crystal & symmetry & system & theory & remark & result \\
\hline
(O$_2$)_Se defect in isolated 1L 1T-SnSe$_2$ & - & - & HSE & the defect holds the carrier little better than the perfect sheet does; one charge is never the lowest in HSE06 (negative U); such values missed their lab check & (+/0) level relative to the valence band maximum 0.11 eV; (+/0) level's depth below the conduction band minimum 1.41 eV; CTL (+1/0) w.r.t. vacuum -6.46 eV \\
Σ11 (77-1)/(-5-57)[1-10] asymmetric tilt grain boundary in diamond-cubic Si & - & - & HSE & from thin grains and few k-points, so it can be tenths of an eV off; a lower structure may exist; may depend on the cell's size & calculated band gap E$_g$ 1.22 eV; highest occupied level minus bulk valence band maximum -0.11 eV; lowest unoccupied state energy referenced to the bulk conduction-band minimum -0.01 eV \\
dissociation of adsorbed CH$_4$ into adsorbed CH$_3$ and H on Ru(10$\bar{1}$1) & - & - & harmonic transition-state theory on rev-vdW-DF2 & this method missed its lab check on barriers & log10(k$_f$/s⁻¹) at 200 °C 6.9; log10(k$_f$/s⁻¹) at 300 °C 7.7; log10(k$_f$/s⁻¹) at 400 °C 8.3; base-10 logarithm of the per-site reverse rate constant in s⁻¹ at 300 °C and unit coverages 2.9; log10 of the reactive sticking coefficient at 300 °C -4.0 \\
amorphous form of Ga$_2$O$_3$ & - & O atom (bonded to 4 Ga at 1.85 to 2.15 Å), defect-free quenched configuration #2 & r²SCAN with semicore states & such values missed their lab check; a learned potential made the glass & ¹⁷O quadrupolar coupling constant C_Q -1.84 MHz \\
gaseous SiBr2I2⁺ & - & doublet, rearranged, cation of: dibromodiiodosilane & ωB97X-D3(BJ) & - & zero-point vibrational energy (ZPVE) 0.133 eV; lowest harmonic frequency 62 cm^-1; highest harmonic frequency ω$_{max}$ 575 cm^-1 \\
amorphous Ta$_2$O$_5$ with 4.7 OH/nm² & - & reaction O-H* + Ru(EtCp)2 → O-Ru(EtCp)* + EtCpH (Ru(EtCp)2 = bis(ethylcyclopentadienyl)ruthenium) at a full inhibitor layer of trimethoxy(propyl)silane (bound by Si(nPr)(OMe)3 + H* → SiC5H13O2* + CH4O; 1.6 per nm²), less one molecule per cell,, lateral cell area 1.27 nm², under 10 Pa of gas & transition-state theory on rev-vdW-DF2//r²SCAN+rVV10 & not checked against measurements; from a constrained structure, not a true saddle; one patch of a glass that a learned potential made; the slab has a lower form; with estimated vibrations & Arrhenius E$_a$ of the reaction from the adsorbed state at 250 °C 0.93 eV; log10(k/s⁻¹) from the adsorbed state at 250 °C 3.1; log10(k$_{rev}$/s⁻¹) at 250 °C 10.7; log10(r$_{fwd}$ / s⁻¹) per site at 250 °C, reverse reaction neglected -2.3 \\
aqueous SiF$_3$-OSi(OH)$_3$ + F⁻ reaction (Si–O cleavage, SiO$_2$ cluster model) & - & 1 M etchant, 3 more waters treated explicitly, associative channel & LC-ωPBE-D3(BJ)/SMD//B3LYP-D4 & this method missed its lab check & ΔG(isolated reactants → Si–O cleavage TS4) at 25 °C -1.5 kJ/mol; Gibbs free energy of the product complex relative to the separated reactants at 25 °C -21.1 kJ/mol \\
wurtzite gallium mononitride & P6$_3$mc & W at an interstitial site, spin-polarized, total moment 2 μB at charge state +2 and 1 μB at charge state +1, not the lowest-energy structure but a metastable one at charge state +1 & HISS & - & offset ΔQ of the potential energy curve minima for charge states +2 and +1 2.31 amu^½ Å; maximum displacement of any atom between the q = +2 and q = +1 geometries 0.17 Å \\